Cs<sub>2</sub>CuAuCl<sub>2</sub>Br<sub>4</sub> (space group I4/mmm, #139), uniaxial [100] strain of -3%, laterally clamped; TASK; average electron effective mass 0.32 m0
Ca<sub>2</sub>MgSO<sub>6</sub> (space group Fm-3m, #225); DFT (PBEsol); average electron effective mass 0.48 m0
NO<sub>2</sub> (nitrogen dioxide) (space group P-1, #2), under 3 GPa; HSE06+D3; longest center-to-vertex distance in the O coordination polyhedron 1.188 Å; volumetric strain -16.27 %
SiC (silicon carbide) (space group P3m1, #156); r2SCAN meta-GGA; Voigt–Reuss–Hill shear modulus 181.3 GPa; polycrystalline Young's modulus (Hill) 424.9 GPa; elastic modulus C<sub>11</sub> 510.3 GPa; elastic modulus C<sub>12</sub> 99.63 GPa; elastic modulus C<sub>13</sub> 42.85 GPa [expt.: SiC (alpha, P63mc): Young's modulus 483 GPa (single crystal, whisker, along its axis); SiC (α, P63mc): shear modulus 165 GPa]
Nb<sub>3</sub>Cu<sub>4</sub> (space group I4/mmm, #139); r2SCAN meta-GGA; D<sub>calc</sub> 8.644 g/cm³; mean nearest-neighbor separation 2.619 Å; unit cell dimension a 3.222 Å; length of lattice vector c 19.72 Å; avg. 1NN shell distance (Nb site) 2.845 Å
CaCuAsF (space group P4/nmm, #129); r²SCAN+D3(BJ)-ATM; volume per atom 16 Å^3/atom
UMn<sub>2</sub>Ge<sub>2</sub> (space group I4/mmm, #139), under biaxial strain of +3.6% in the (001) plane; DFT (PBEsol) (remark: doubtful); electronic density of states near the Fermi level (within about 0.2 eV) 1.944 states/eV per atom; spin polarization around the Fermi energy 46.29 %; energy relative to the unstrained structure 28.17 meV per atom
IrPbTe<sub>4</sub> (space group P2/m, #10); rVV10; heat of formation -0.1 eV atom⁻¹
TiZnIn (space group P63/mmc); r2SCAN meta-GGA; elastic modulus C<sub>33</sub> 184.5 GPa; elastic modulus C<sub>44</sub> 71.20 GPa; Poisson's ratio (Voigt–Reuss–Hill average) 0.254; polycrystalline longitudinal elastic wave velocity v<sub>l</sub> 5.101 km/s; polycrystalline transverse sound velocity 2.930 km/s; Debye temperature from elastic constants 373.1 K
PdNi3 (space group Imm2), spins ferromagnetic; DFT (PBEsol); heat of formation 0.1 eV atom⁻¹
CdHg<sub>3</sub>S<sub>3</sub>Te (space group R3m, #160); N12 (remark: without LO-TO splitting); highest optical phonon frequency at Γ 253 1/cm
Ba<sub>2</sub>Na<sub>2</sub>Te<sub>2</sub>Se (space group C2/m, #12); DFT (PBEsol) (remark: doubtful); average electron effective mass 0.25 m0
Co<sub>2</sub>GaGe (space group Fm-3m, #225), uniaxial [111] strain of +2.25%, laterally clamped; SCAN; calculated electronic band gap 0.0 eV
Mg<sub>3</sub>Zn<sub>4</sub>Te<sub>7</sub> (space group Cm, #8), in the Cd<sub>3</sub>Zn<sub>4</sub>Te<sub>7</sub> lattice; M05-2X; calculated smallest valence-to-conduction band gap at the same k-point 4.695 eV
In<sub>3</sub>PAsSb (space group Pm, #6), under biaxial strain of -1% in the (001) plane; DFT (PBEsol); volume per atom 29 Å^3/atom
ScGe<sub>3</sub> (space group P6<sub>3</sub>/mmc, #194); PET-OMat-S (machine-learned potential); volume per atom 19 Å^3/atom
Ru<sub>2</sub>IrCo<sub>3</sub>Ni<sub>2</sub> (space group Pmmm, #47), under biaxial strain of +0.75% in the (001) plane; DFT (PBEsol); longest center-to-vertex distance in the Ni coordination polyhedron 2.584 Å; perpendicular strain ε<sub>⊥</sub> along the (001) normal -0.761 %
Zr3TiO8 (space group P-43m), +2.4% biaxial strain in the (001) plane; HSE06 hybrid DFT (remark: doubtful); average electron effective mass 2.37 m0
SnF<sub>4</sub> (tin(IV) fluoride) (space group C2/c, #15); rVV10 (remark: without LO-TO splitting); highest optical phonon frequency at Γ 501 1/cm
BaCaZr2O6 (space group Amm2), on the lattice of BaCaTi2O6; r2SCAN meta-GGA; average electron effective mass 0.51 m0
GePb<sub>2</sub>C<sub>2</sub>Sn (space group I-4m2, #119); OFR2; electronic density of states near the Fermi level (within about 0.2 eV) 0.425 states/eV per atom
Zn<sub>4</sub>S<sub>2</sub>SeTe (space group P3m1, #156), under uniaxial strain of -1% in the [0001] direction; GLLB-SC; harmonic mean of the directional hole effective masses 0.319 m0
CaCrIrGe<sub>2</sub> (space group I-4m2, #119); SevenNet-l3i5 (machine-learned potential) (remark: without LO-TO splitting); highest optical phonon frequency at Γ 255 1/cm
B11 TiAg (space group P4/nmm, #129), under uniaxial strain of +1.6% in the [110] direction; r2SCAN meta-GGA (remark: doubtful); average band velocity magnitude at E<sub>F</sub> 4.198 10⁵ m/s